Calculated properties

Within HSE, a Ta dopant on a Ti site in Ca2 Ir3 Ti1 [P63/mmc, No. 194] (1 in 6) is found to have a near-Fermi-level density of states (DOS, window half-width ≈ 0.4 eV) of 0.495 states/eV per atom.
A neutral vacancy on the Si sublattice (site 1 of 5) in C3 Ge1 Si8 [Pmm2, No. 25] (24-atom cell) was studied in HSE, where its near-Fermi-level density of states (DOS, window half-width ≈ 0.4 eV) equals 0.128 states/eV per atom.
Neutral antisite Sc on the Mn sublattice in Ge1 Mn1 Sc1 [P31m, No. 157] (27-atom cell) was studied in r²SCAN, where its near-Fermi-level density of states (DOS, window half-width ≈ 0.4 eV) equals 0.616 states/eV per atom, its spin polarization near EF equals -40.23 %, its total magnetic moment per cell equals 26.9 Bohr magnetons and its highest spin magnetic moment among all atomic sites equals 3.772 Bohr magnetons.
A neutral Ir-on-Ga antisite (13-fold site) in SrIrRh2Ga4 [R-3m] (32-atom cell) was studied in r2SCAN+D3(BJ)+SOC, where its near-Fermi-level density of states (DOS, window half-width ≈ 0.4 eV) equals 0.493 states/eV per atom.
ordered AgGe0.5Si0.5Te2 [Fmm2, No. 42] was studied in GGA-PBEsol, where its near-Fermi-level density of states (DOS, window half-width ≈ 0.4 eV) equals 0.144 states/eV per atom, its GH equals 14.18 GPa, its Hill Young's modulus EH equals 37.99 GPa and its Poisson's ratio from the Hill-averaged bulk and shear moduli equals 0.339.
C1 Ge6 Si3 [I-4m2, No. 119] was studied in GGA-PBEsol, where its near-Fermi-level density of states (DOS, window half-width ≈ 0.4 eV) equals 0.097 states/eV per atom.
A Ba dopant on a La site in Al1 Cu2 La1 Mg1 [I-4m2, No. 119] (1 in 5) was studied in HISS, where its near-Fermi-level density of states (DOS, window half-width ≈ 0.4 eV) equals 0.585 states/eV per atom.
A neutral Hf vacancy (next to 4 Hf and 12 Zn) in ScHf3Zn8 [P3m1] (36-atom cell) was studied in r2SCAN+SOC, where its near-Fermi-level density of states (DOS, window half-width ≈ 0.4 eV) equals 0.746 states/eV per atom.
Al1 Ga5 Y1 [P4/mmm, No. 123] was studied in HISS, where its near-Fermi-level density of states (DOS, window half-width ≈ 0.4 eV) equals 0.315 states/eV per atom.
A neutral vacancy on the Pd sublattice in Li2 Pd1 Sb1 [F-43m, No. 216] (32-atom cell) was studied in r²SCAN, where its near-Fermi-level density of states (DOS, window half-width ≈ 0.4 eV) equals 0.318 states/eV per atom.
Neutral H at an interstitial site in Cu1 Ge2 Mg3 Y3 [P-62m, No. 189] (27-atom cell) was studied in r²SCAN, where its near-Fermi-level density of states (DOS, window half-width ≈ 0.4 eV) equals 0.370 states/eV per atom.
Within GGA-PBEsol, neutral N at an interstitial site in Ca1 Se1 Te1 Y1 [R3m, No. 160] (28-atom cell) is found to have a near-Fermi-level density of states (DOS, window half-width ≈ 0.4 eV) of 0.290 states/eV per atom.
Within r²SCAN, a neutral vacancy on the Ti sublattice in ordered Hf0.25Zr0.5Ti0.25N [C2/m, No. 12] (32-atom cell) is found to have a near-Fermi-level density of states (DOS, window half-width ≈ 0.4 eV) of 0.304 states/eV per atom.
Within r2SCAN-L, ordered HfZrMo0.5W0.5Ir [P-4m2, No. 115] is found to have a near-Fermi-level density of states (DOS, window half-width ≈ 0.4 eV) of 0.832 states/eV per atom and a formation energy referenced to the F-43m phases of HfZrMoIr and HfZrWIr of 0.439 meV per atom.
Within BEEF-vdW, Ca2 In3 Rh1 [P63/mmc, No. 194] is found to have a near-Fermi-level density of states (DOS, window half-width ≈ 0.4 eV) of 0.518 states/eV per atom.
Within HSE, a neutral H interstitial in V6CrGe [Pm-3] (32-atom cell) is found to have a near-Fermi-level density of states (DOS, window half-width ≈ 0.4 eV) of 0.578 states/eV per atom.
Al2 Cu1 Ni1 Pt2 Ti2 [P-4m2, No. 115] was studied in vdW-DF-cx, where its near-Fermi-level density of states (DOS, window half-width ≈ 0.4 eV) equals 0.622 states/eV per atom.
Within HSE12s, Al3 Ba1 Fe1 [Pm-3m, No. 221] is found to have a near-Fermi-level density of states (DOS, window half-width ≈ 0.4 eV) of 0.284 states/eV per atom.
As2 Ga1 In5 Sb4 [Pm, No. 6] was studied in BEEF-vdW, where its near-Fermi-level density of states (DOS, window half-width ≈ 0.4 eV) equals 0.495 states/eV per atom.
Within GGA-PBEsol, Mo2CrMn3 [R-3m] is found to have a near-Fermi-level density of states (DOS, window half-width ≈ 0.4 eV) of 1.330 states/eV per atom.
Within r²SCAN, Ge3SnPb4 [Cm] is found to have a near-Fermi-level density of states (DOS, window half-width ≈ 0.4 eV) of 0.205 states/eV per atom.
Within DFT-LDA, a neutral vacancy on the Cd sublattice (site 3 of 3) in Cd6 Cu1 In1 O8 [P-42m, No. 111] (32-atom cell) is found to have a near-Fermi-level density of states (DOS, window half-width ≈ 0.4 eV) of 0.276 states/eV per atom, a spin polarization near EF of -51.88 %, a total magnetic moment per cell of 2.156 Bohr magnetons and a highest spin magnetic moment among all atomic sites of 0.553 Bohr magnetons.
Within HSE, a neutral native Ba interstitial in ordered Ba0.5Sr0.5Mg2 [F-43m, No. 216] (24-atom cell) is found to have a near-Fermi-level density of states (DOS, window half-width ≈ 0.4 eV) of 0.636 states/eV per atom.
Within vdW-DF-cx, Ca1 In7 Pd2 [I4/mmm, No. 139] is found to have a near-Fermi-level density of states (DOS, window half-width ≈ 0.4 eV) of 0.375 states/eV per atom.
A S dopant on a P site in Fe2 P4 Sr1 [I4/mmm, No. 139] (1 in 16) was studied in SG4, where its near-Fermi-level density of states (DOS, window half-width ≈ 0.4 eV) equals 0.569 states/eV per atom.
Within HSE, a neutral Ca vacancy (6-fold site) in Ca3Pd2 [P4/mbm] (30-atom cell) is found to have a near-Fermi-level density of states (DOS, window half-width ≈ 0.4 eV) of 0.402 states/eV per atom.
Within r²SCAN, Ca2 N2 Rh1 [I4/mmm, No. 139] is found to have a near-Fermi-level density of states (DOS, window half-width ≈ 0.4 eV) of 0.655 states/eV per atom.
Within DFT-LDA, a neutral vacancy on the Re sublattice (site 3 of 4) in Re8 Sc3 U1 [P3m1, No. 156] (36-atom cell) is found to have a near-Fermi-level density of states (DOS, window half-width ≈ 0.4 eV) of 1.192 states/eV per atom, a spin polarization near EF of 7.86 %, a total magnetic moment per cell of 2.182 Bohr magnetons and a highest spin magnetic moment among all atomic sites of 0.572 Bohr magnetons.
Pt substituting for Co (12-fold site) in Co2Al5 [P63/mmc] (1 in 8) was studied in GGA-PBEsol, where its near-Fermi-level density of states (DOS, window half-width ≈ 0.4 eV) equals 0.275 states/eV per atom.
Within r2SCAN+D3(BJ), a neutral Au vacancy in Au [R-3m] (27-atom cell) (remark: doubtful) is found to have a near-Fermi-level density of states (DOS, window half-width ≈ 0.4 eV) of 0.244 states/eV per atom.
A C dopant on a N site in N1 Ti2 Zn1 [P63/mmc, No. 194] (1 in 8) was studied in r²SCAN, where its near-Fermi-level density of states (DOS, window half-width ≈ 0.4 eV) equals 0.495 states/eV per atom.
Within HSE, neutral antisite W on the Ta sublattice (14-fold site) in Nb1 Ta2 W4 [Cm, No. 8] (28-atom cell) is found to have a near-Fermi-level density of states (DOS, window half-width ≈ 0.4 eV) of 0.514 states/eV per atom.